DFT results

| crystal | space group | case | observed | theory | remark | E_vac − EF [eV] |
|---|---|---|---|---|---|---|
| AlBNSb | R3m | (11-20) surface, 8.5 Å film | - | DFT-LDA | - | 4.4 |
| AlCu | R-3m | (11-20) slab, 9.6 Å thick | - | DFT (PBE) | - | 4.3 |
| hexagonal close-packed Zr | - | (0001) slab, 10.2 Å thick | Zr (P63/mmc): work function 4 eV (approximate mid-value of reported values) | DFT (PBEsol) | - | 4.3 |
| PdNiGeSi | Pmn21 | (100) surface, 10.0 Å film | - | DFT (PBE) | - | 4.6 |
| TaAs | - | thin film exposing the (100) face, ca. 9 Å thick, outermost arsenic exchanged for phosphorus | - | SCAN | - | 4.8 |
| ordered CoI0.5Cl1.5 | - | two-dimensional (2D) nanosheet | - | DFT (PBE) | doubtful | 5.8 |
| Ta2NbIr | Fm-3m | (110) slab, 4.5 Å thick | - | DFT (PBEsol) | - | 4.4 |
| CdO | Fm-3m | (001) slab, 11.8 Å thick | - | DFT (PBEsol) | doubtful | 5.0 |